formula & method & shortest C–Cu bond length between adsorbate and surface [Å] & internal C-C bond length of the adsorbate [Å] & carbon–hydrogen bond length in the adsorbate [Å] \\
\hline
CHC adsorbed on Cu(111) & rev-vdW-DF2 & 1.89 & 1.30 & 1.09 \\